anatase titanium(IV) oxide, vacancy–Al defect pair (V_{O}–Al_{Ti}) / r²SCAN / binding energy (positive if they attract) (Al_Ti(0) + v_O(+2) → Al_Ti–v_O(+2)) 0.24 eV / binding energy (positive if they attract) (Al_Ti(-1) + v_O(+2) → Al_Ti–v_O(+1)) 0.41 eV
BaAuSF (space group Cmme), S vacancy / r2SCAN with HSE06 band edges / transition level above valence band (0/-2) 1.80 eV / transition level below conduction band (0/-2) 0.56 eV
CuIn0.625Ga0.375Se2 (space group I-42d), random alloy / r²SCAN / mean nearest neighbour distances (In–Se) 2.61 Å / mean nearest neighbour distances (Ga–Se) 2.45 Å
Y2(CN2)3 (space group R-3c), Zr on Y's site / HSE / transition level above valence band (+1/0) 3.88 eV / transition level below conduction band (+1/0) 1.34 eV / transition level above valence band (0/-1) 4.31 eV / transition level below conduction band (0/-1) 0.92 eV / transition level above valence band (-1/-2) 4.83 eV / transition level below conduction band (-1/-2) 0.40 eV
diamond cubic elemental silicon (space group Fd-3m), P–Au defect pair (P_{Si}–Au_{Si}) / HSE (remark: shallow levels aren't counted) / highest stable charge 1 e / lowest stable charge -1 e
ceria (CeO2) (space group Fm-3m), F on O's site / HSE (remark: further charges may be stable) / zero phonon line (hole capture at charge 0) 2.97 eV / relaxation energy (hole capture at charge 0) 0.71 eV / mean phonon energy (hole capture at charge 0) 64 meV / lower bound on the Huang Rhys factor (hole capture at charge 0) 11.2 / classical barrier to nonradiative capture (hole capture at charge 0) 1.80 eV / emission peak if radiative (hole capture at charge 0) 2.26 eV
(001)-oriented LaPd4In2 surface (space group I4/mmm), top layer half a layer of In, then LaPd4 / r²SCAN / work function 4.11 eV
EuAuAs (space group P63/mmc), (10-10) surface, ending in half a plane of Eu over AuAs / r²SCAN / surface energy 1.09 J/m2
erbium pyrosilicate (space group C2/m), neutral O vacancy, site 2c at 0 0 0.5, O-rich / r²SCAN / formation energy 6.03 eV
C9H5CrNO4 (space group P21/c), H vacancy, site 4e at 0.47 0.16 0.99 / r2SCAN+rVV10 with HSE06 band edges / transition level above valence band (+1/0) 0.68 eV / transition level below conduction band (+1/0) 2.01 eV / transition level above valence band (0/-1) 2.63 eV / transition level below conduction band (0/-1) 0.06 eV
(001)-oriented SrMo6Se4S4 surface (space group P1), top layer Se, then MoSeS and, on the other side, top layer Sr, then Se and Mo / r²SCAN / mean surface energy 0.56 J/m² / mean tensile surface stress averaged over directions 0.1 N/m
InP, Li migration by the interstitial mechanism, zinc-blende, charge +1 / CCSD(T) embedded in RPA+ (remark: The region's orbitals weren't clearly set apart from the rest in both structures, so the two regions may not be alike) / migration barrier (in all three dimensions) 0.60 eV
TeSe5 (space group C2), Te vacancy, in the growth that favours it most / r2SCAN+rVV10 with HSE06 band edges (remark: further charges may be stable; From another starting structure this defect rearranged the whole cell, so a lower form exists, its energies are upper limits, and its levels may be wrong) / formation energy with Fermi level at valence band top (charge +2) 1.15 eV / formation energy with Fermi level at valence band top (charge +1) 1.15 eV / formation energy with Fermi level at valence band top (charge 0) 1.46 eV / formation energy with Fermi level at valence band top (charge -1) 1.66 eV / formation energy with Fermi level at valence band top (charge -2) 2.33 eV
Remeika phase Sr3Rh4Sn13, neutral Sr vacancy, Sr-rich / r²SCAN / formation energy 2.89 eV
Hf7ZrO16 (space group P1), Cr on Hf's site, site 1a at 0.53 0.03 0.56 / HSE / transition level above valence band (-1/-2) 4.24 eV / transition level below conduction band (-1/-2) 1.67 eV
lanthanum silver oxysulfide (space group P4/nmm), substitutional Mg on the La site / r2SCAN with HSE06 band edges (remark: The perfect crystal gains by a distortion that a defect or a carrier set off in another calculation, so it is probably unstable at 0 K, and these numbers are for the undistorted form) / transition level above valence band (0/-1) 0.02 eV / transition level below conduction band (0/-1) 2.35 eV